Simulation summary

Q: What does HSE06-D3(BJ)//r2SCAN+rVV10 give for the etch step (*Si)3Si• + COF2(g) → (*Si)3SiF + COF(g) (the dangling bond taking F from COF2) on H-covered Si(111) with one adatom bound to each topmost Si (1.15 nm² supercell) (remark: its k-points omit Γ, so the gap may be too wide)?
A: The calculated gap of the thin slab with its surface states (before the step) is 1.50 eV, the highest occupied level of the slab (before the step, relative to vacuum) is -5.30 eV, the lowest unoccupied level of the slab (before the step, relative to vacuum) is -3.79 eV, the calculated gap of the thin slab with its surface states (at the transition state) is 0.97 eV, the calculated gap of the thin slab with its surface states (after the step, with any gaseous product gone) is 1.84 eV and the highest occupied level of the slab (after the step, with any gaseous product gone, relative to vacuum) is -5.50 eV.